First-principles data

## Mo(F) Σ3 (111)/[1-10] symmetric tilt grain boundary, bcc Mo host with F at the boundary, solute concentration at the boundary of 1 atom/0.69 nm²
RPBE results
remark: only its sign in r2SCAN was checked against measurements
Rice-Wang ΔW$_{sep}$ per solute, no solute migration to a better surface site after cleavage (< 0 embrittling): -3.27 eV